HSE06-D3(BJ)//r²SCAN+rVV10 run on amorphous SiO2 with 4.1 F per nm², etch step (*O)2SiF2 + HF(g) → (*O)SiF3 + *OH (HF breaking the Si-O back bond; once the site has reacted with 1 HF), at the Si that starts bonded to F at 1.56, F at 1.57, O at 1.60 and O at 1.60 Å, whose 1.60 Å bond breaks, 1.45 nm² cell (remark: r2SCAN+rVV10 missed its lab check on barriers; one patch of a glass that a learned potential made; one site of one small amorphous model; the surface is metastable, as it has a lower form) finished: forward barrier from the adsorbed state = 1.19 eV, relative TS energy (separated reactants = 0) = 0.88 eV, reverse activation energy = 1.21 eV, largest energy rise from any state to a later one on the reaction profile (overall barrier) = 1.19 eV